At the HSE06 level, a N_O-Al_Si pair in alpha-quartz SiO2 (charge 0, spin 1, about C1 symmetry, nucleus: O with 2 Si at 1.59 to 1.63 Å, 2.72 Å from the atom with the most spin) shows a net p spin on the atom (in its PAW sphere) of 0.011 electrons.
According to rev-vdW-DF2, the band of the rock of AsH2 bonded to Ge (one mode per cell) at the reacting site after the step AsH3(g) + H* → AsH2* + H2(g) (at a surface Ge atom) on H-covered Ge(111) (1.2 nm² cell) (remark: the product may have lower forms) has a harmonic wavenumber of 587 cm-1.